Simulation summary

ScCu2InO4 (P2/m)
functional: mBJ
remark: doubtful
hole mass (harmonic mean over directions): 4.499 m_e

Al2Ga3InN6 (Cm, No. 8), +2% [010] uniaxial strain
functional: DFT-PBEsol
hole mass (harmonic mean over directions): 0.517 m_e
energy relative to the unstrained cell: 3.660 meV/atom
uniaxial stress, positive in tension: 5.096 GPa

Cd2MgSe3 (P3m1, No. 156)
functional: DFT-PBE
hole mass (harmonic mean over directions): 0.268 m_e

Cs2I9NaPb3 (P-3m1, No. 164)
functional: DFT-PBE
hole mass (harmonic mean over directions): 0.167 m_e

chalcopyrite AlCuS2 (I-42d, No. 122)
functional: DFT-PBE
hole mass (harmonic mean over directions): 0.663 m_e
measured: hole mass = 1.1 m_e (single crystal, heavy holes, topmost valence band V1, from exciton translation mass 1.0-1.3, exciton reflectivity analysis)

Al2AsP (R3m, No. 160)
functional: DFT-PBE
hole mass (harmonic mean over directions): 0.286 m_e

Mo2Se7TeW2 (P3m1, No. 156)
functional: GFN1-xTB (tight binding)
hole mass (harmonic mean over directions): 0.759 m_e
shear modulus (Hill average): 36.78 GPa
Young's modulus (Hill average): 89.80 GPa
elastic constant C11: 159.8 GPa
elastic constant C12: 17.02 GPa

pyrophanite (MnO3Ti) (R-3, No. 148), shear strain of +3.38% between the [1-100] and [11-20] directions
functional: DFT-PBE
remark: doubtful
hole mass (harmonic mean over directions): 4.870 m_e

BiBr9Cs3Sb (P3m1, No. 156), shear strain of +1.12% between the [11-20] and [1-100] directions
functional: AM05
hole mass (harmonic mean over directions): 1.039 m_e

Ag7InO4 (P2/m, No. 10)
functional: DFT-PBE
remark: doubtful: the gap is so narrow that the bands may be inverted
hole mass (harmonic mean over directions): 0.651 m_e

HfO8Ti3 (R-3m, No. 166)
functional: DFT-PBE
hole mass (harmonic mean over directions): 0.626 m_e

Al2GaInO6 (R3, No. 146), at a pressure of 2 GPa
functional: LAK
remark: doubtful
hole mass (harmonic mean over directions): 1.986 m_e

GeO8SiTaY (I-4m2, No. 119)
functional: DFT-r2SCAN
hole mass (harmonic mean over directions): 2.607 m_e

MoS4W, two-dimensional structure
functional: DFT-r2SCAN
hole mass (harmonic mean over directions): 2.426 m_e

AuCrS2 (R-3m)
functional: DFT-PBEsol
hole mass (harmonic mean over directions): 0.403 m_e
largest spin moment on one atom: 2.766 μB

Cr4CuS8V (F-43m, No. 216)
functional: DFT-PBE
remark: not the ground state; doubtful
hole mass (harmonic mean over directions): 1.094 m_e

AlB5N6 (Cm, No. 8)
functional: DFT (LDA)
remark: doubtful
hole mass (harmonic mean over directions): 1.103 m_e

HfO6Pb2Zr (R3m, No. 160), -0.5% [11-20] uniaxial strain
functional: DFT-PBE
remark: doubtful
hole mass (harmonic mean over directions): 0.752 m_e

Ge2O8SiSn (P3, No. 143), at a pressure of 15 GPa
functional: DFT-PBE
hole mass (harmonic mean over directions): 1.528 m_e

PbZnI4 (P3m1), +2.4% biaxial strain in the (0001) plane, other dimensions held
functional: PBE+D3(BJ)
hole mass (harmonic mean over directions): 0.815 m_e
energy relative to the unstrained cell: 5.938 meV/atom
mean in-plane stress, positive in tension: 1.072 GPa

Hf3ZrS8 (C2/m)
functional: PBE+D3(BJ)
hole mass (harmonic mean over directions): 0.649 m_e

AlGaN2 (P3m1, No. 156), biaxially strained by +2.4% in the (0001) plane, cell otherwise fixed
functional: DFT-PBE
hole mass (harmonic mean over directions): 0.580 m_e
energy relative to the unstrained cell: 17.52 meV/atom
mean in-plane stress, positive in tension: 10.07 GPa

Al3GaO8Zn2 (Cm, No. 8), under biaxial strain of +2.4% in the (100) plane
functional: DFT-PBEsol
remark: doubtful
hole mass (harmonic mean over directions): 1.460 m_e

Br2HMgNa (Pmmm, No. 47)
functional: DFT-PBEsol
hole mass (harmonic mean over directions): 1.129 m_e

CdMgS2 (R-3m, No. 166)
functional: PBE+SOC
remark: doubtful
hole mass (harmonic mean over directions): 0.976 m_e

HgPb2STe2 (P3m1, No. 156)
functional: RPBE
hole mass (harmonic mean over directions): 0.183 m_e

As2Ga5P3 (R3m, No. 160)
functional: DFT-PBE
hole mass (harmonic mean over directions): 0.136 m_e
shear modulus (Hill average): 46.77 GPa
Young's modulus (Hill average): 114.7 GPa
elastic constant C11: 139.7 GPa
elastic constant C12: 39.08 GPa

S3SeSn2 (Cm, No. 8), at a pressure of 6 GPa
functional: r²SCAN+rVV10
remark: doubtful
hole mass (harmonic mean over directions): 0.709 m_e

AlAs3Ga4P2 (R3m, No. 160)
functional: DFT (LDA)
hole mass (harmonic mean over directions): 0.160 m_e

Al3GaO6 (Cm, No. 8), under biaxial strain of -1.5% in the (010) plane
functional: DFT-PBEsol
remark: doubtful
hole mass (harmonic mean over directions): 3.913 m_e

LuGa2AlS6 (R3)
functional: rev-vdW-DF2
hole mass (harmonic mean over directions): 0.896 m_e

Hf2LaNaO6 (P4/mmm, No. 123)
functional: optB88-vdW
remark: doubtful
hole mass (harmonic mean over directions): 1.696 m_e